rev-vdW-DF2 predicts that solid Zr(C9H15N2Si)4 (C9H15N2Si has SMILES Cc1cc[n-]c(=N[Si](C)(C)C)c1) (molecular crystal, space group P-1, 4 formula units per primitive cell) has a mean bond length ⟨d(Zr–N)⟩ of 2.303 Å, a min. intermol. C-H dist. of 2.69 Å, a closest approach of hydrogen atoms in different molecules of 2.15 Å and a min. intermol. Si-H dist. of 3.40 Å.